Computed values

crystal  system  functional  remark  result
amorphous Hf92Ta8 oxide  -  r²SCAN+rVV10  a learned potential made the glass  mass density (ρ) 9.421 g/cc; E-modulus 139.157 GPa; mean coordination of the cations 6.404; avg. bond length 2.097 Å; formation energy -3.661 eV atom⁻¹
AsSbTe glass (atomic ratio As:Sb:Te = 28:27:45)  -  r²SCAN+rVV10  a learned potential made the glass  mass density (ρ) 5.732 g/cc; E-modulus 25.033 GPa; mean coordination number ⟨r⟩ 2.683; avg. bond length 2.763 Å; formation energy 0.053 eV atom⁻¹
amorphous Al75Hf15Sr10 oxide  -  r²SCAN+rVV10  a learned potential made the glass; this method failed its lab check; its conductivities tend to be low  Allen–Feldman thermal conductivity κ_AF at room temperature 0.988 W/(m K); D_th at room temperature 0.421 mm²/s
GaGeSbSe glass (atomic ratio Ga:Ge:Sb:Se = 13:25:32:30)  -  r²SCAN+rVV10  a learned potential made the glass  mass density (ρ) 5.40 g/cc
amorphous Si61Mg28Al11 oxide  -  r²SCAN+rVV10  a learned potential made the glass; this method failed its lab check; its conductivities tend to be low  harmonic (Allen-Feldman) thermal conductivity at 600 K 1.19 W/(m K)
Sn₂₃.₄Al₉.₄Mg₃.₂O₆₄ glass  -  r²SCAN+rVV10  a learned potential made the glass; this method failed its lab check; its conductivities tend to be low  harmonic (Allen-Feldman) thermal conductivity at 100 K 0.427 W/(m K); harmonic (Allen-Feldman) thermal conductivity at 150 K 0.598 W/(m K); harmonic (Allen-Feldman) thermal conductivity at 200 K 0.723 W/(m K); harmonic (Allen-Feldman) thermal conductivity at 250 K 0.813 W/(m K); harmonic (Allen-Feldman) thermal conductivity at 400 K 0.958 W/(m K); harmonic (Allen-Feldman) thermal conductivity at 500 K 1.00 W/(m K)
Al₂₇.₇B₉.₉Zr₂O₆₀.₄ glass  -  r²SCAN+rVV10  a learned potential made the glass  high-frequency relative permittivity (ε_∞) 2.82; static relative permittivity 7.82
amorphous Si4O5N2  Co on Si's site, mean over sites  DFT-HSE06  this method failed its lab check in oxides; a learned potential made the glass; HSE06 spreads holes too much in silica; only 2 of 6 sites gave a value  effective on-site correlation energy U at charge -1 2.15 eV